Computed values

Q: What does DFT-PBEsol give for ordered Sn$_{0.125}$Si$_{0.875}$C in Pm?
A: The shortest bond length from Si to its first coordination sphere is 1.822 Å and the maximum first-shell bond length around silicon is 1.964 Å.

Task: estimate the DFT-r2SCAN result for RuCo$_{3}$NiSi$_{10}$ (ruthenium cobalt nickel silicide) in Cm.
Answer: shortest bond length from Si to its first coordination sphere 2.278 Å and maximum first-shell bond length around silicon 2.932 Å

Task: estimate the DFT-PBE result for Sn$_{2}$Pb$_{3}$Si$_{3}$ (tin lead silicide) in Pm.
Answer: shortest bond length from Si to its first coordination sphere 2.370 Å and maximum first-shell bond length around silicon 2.776 Å

Task: estimate the DFT-PBEsol result for SnGe3Si2N8 in Pm.
Answer: shortest bond length from Si to its first coordination sphere 1.738 Å and maximum first-shell bond length around silicon 1.805 Å

Task: estimate the DFT-PBEsol result for Ti$_{2}$PdNiSi$_{4}$ (titanium palladium nickel silicide) in Pm.
Answer: shortest bond length from Si to its first coordination sphere 2.358 Å and maximum first-shell bond length around silicon 2.906 Å

Task: estimate the DFT-PBE result for Pt$_{3}$PdGeSi$_{3}$ in Pm.
Answer: shortest bond length from Si to its first coordination sphere 2.426 Å and maximum first-shell bond length around silicon 2.944 Å

Q: What does DFT-PBE give for ordered Ge$_{0.75}$Si$_{0.25}$O$_{2}$ in P2?
A: The shortest bond length from Si to its first coordination sphere is 1.795 Å and the maximum first-shell bond length around silicon is 1.861 Å.

Q: What does DFT-PBEsol give for Pt3CoSi4 in P21/m?
A: The shortest bond length from Si to its first coordination sphere is 2.303 Å and the maximum first-shell bond length around silicon is 2.999 Å.

Q: What does DFT-PBE give for Co$_{3}$NiSi$_{8}$ (cobalt nickel silicide) in C2/m?
A: The shortest bond length from Si to its first coordination sphere is 2.305 Å and the maximum first-shell bond length around silicon is 2.356 Å.

Q: What does DFT-PBEsol give for Ti8Si5Ge3 in Pm?
A: The shortest bond length from Si to its first coordination sphere is 2.572 Å and the maximum first-shell bond length around silicon is 3.127 Å.

Task: estimate the DFT-PBE result for PdSi6Sr2Zn in Cm.
Answer: shortest bond length from Si to its first coordination sphere 2.443 Å and maximum first-shell bond length around silicon 2.560 Å

Task: estimate the DFT-PBEsol result for SiO$_{2}$ in C2/c.
Answer: shortest bond length from Si to its first coordination sphere 1.610 Å and maximum first-shell bond length around silicon 1.622 Å

Q: What does DFT-PBEsol give for PtCoNi$_{2}$Si$_{4}$ (platinum cobalt nickel silicide) in Pm?
A: The shortest bond length from Si to its first coordination sphere is 2.226 Å and the maximum first-shell bond length around silicon is 2.592 Å.

Task: estimate the DFT-PBE result for SiGe in Cm.
Answer: shortest bond length from Si to its first coordination sphere 2.376 Å and maximum first-shell bond length around silicon 2.443 Å

Q: What does DFT-PBE give for ordered Ge$_{0.8}$Si$_{0.2}$ in C2/m?
A: The shortest bond length from Si to its first coordination sphere is 2.378 Å and the maximum first-shell bond length around silicon is 2.449 Å.

Task: estimate the DFT-PBE result for Si3CO8 in C2/m.
Answer: shortest bond length from Si to its first coordination sphere 1.674 Å and maximum first-shell bond length around silicon 1.948 Å

Task: estimate the DFT-PBE result for Pt$_{5}$RuGe$_{2}$Si in Pm.
Answer: shortest bond length from Si to its first coordination sphere 2.349 Å and maximum first-shell bond length around silicon 2.570 Å

Task: estimate the DFT-PBE result for SnSi4C in Cm.
Answer: shortest bond length from Si to its first coordination sphere 1.879 Å and maximum first-shell bond length around silicon 2.607 Å

Q: What does DFT-PBE give for Ge2Si3 in C2/m?
A: The shortest bond length from Si to its first coordination sphere is 2.369 Å and the maximum first-shell bond length around silicon is 2.428 Å.

Task: estimate the DFT-r2SCAN result for ordered Sn$_{0.5}$Si$_{0.5}$O$_{2}$ in P2$_{1}$.
Answer: shortest bond length from Si to its first coordination sphere 1.613 Å and maximum first-shell bond length around silicon 1.633 Å

Task: estimate the DFT-PBEsol result for W2MoSi6 in C2/m.
Answer: shortest bond length from Si to its first coordination sphere 2.584 Å and maximum first-shell bond length around silicon 2.625 Å

Task: estimate the DFT-PBE result for FeNiSi$_{2}$ (iron nickel silicide) in P2$_{1}$.
Answer: shortest bond length from Si to its first coordination sphere 2.286 Å and maximum first-shell bond length around silicon 2.835 Å

Task: estimate the DFT-PBE result for GeSiN$_{2}$O in Cm.
Answer: shortest bond length from Si to its first coordination sphere 1.646 Å and maximum first-shell bond length around silicon 1.752 Å

Q: What does DFT-PBEsol give for MnSiN2 in Cm?
A: The shortest bond length from Si to its first coordination sphere is 1.706 Å and the maximum first-shell bond length around silicon is 1.763 Å.

Task: estimate the DFT-r2SCAN result for HfSiO$_{4}$ in P2.
Answer: shortest bond length from Si to its first coordination sphere 1.615 Å and maximum first-shell bond length around silicon 1.629 Å

Q: What does DFT-PBEsol give for ordered Sn$_{0.0625}$Si$_{0.4375}$Ge$_{0.5}$ in Pm?
A: The shortest bond length from Si to its first coordination sphere is 2.352 Å and the maximum first-shell bond length around silicon is 2.439 Å.

Task: estimate the DFT-r2SCAN result for Ge3Si3N8 in Pm.
Answer: shortest bond length from Si to its first coordination sphere 1.730 Å and maximum first-shell bond length around silicon 1.779 Å

Task: estimate the DFT-PBE result for β-Y2Si2O7 in C2/m.
Answer: shortest bond length from Si to its first coordination sphere 1.639 Å and maximum first-shell bond length around silicon 1.648 Å

Q: What does DFT-r2SCAN give for CSi$_{9}$ in Cm?
A: The shortest bond length from Si to its first coordination sphere is 1.925 Å and the maximum first-shell bond length around silicon is 2.377 Å.

Task: estimate the DFT-PBEsol result for CoPdSi$_{2}$ (cobalt palladium silicide) in P2$_{1}$.
Answer: shortest bond length from Si to its first coordination sphere 2.344 Å and maximum first-shell bond length around silicon 2.984 Å

Q: What does DFT-r2SCAN give for ordered NiSn$_{0.75}$Si$_{0.25}$ in Pm?
A: The shortest bond length from Si to its first coordination sphere is 2.249 Å and the maximum first-shell bond length around silicon is 2.480 Å.

Q: What does DFT-r2SCAN give for HfV$_{2}$TiSi$_{8}$ (hafnium vanadium titanium silicide) in Cm?
A: The shortest bond length from Si to its first coordination sphere is 2.360 Å and the maximum first-shell bond length around silicon is 3.214 Å.